Calculated properties

Compound & Symmetry & Method & Magnetization M [μB/atom] \\
\hline
rhombohedral ordered Ba$_{0.5}$Sr$_{0.5}$CeO$_{3}$ & R3, rhombohedral & r²SCAN & 0.00 \\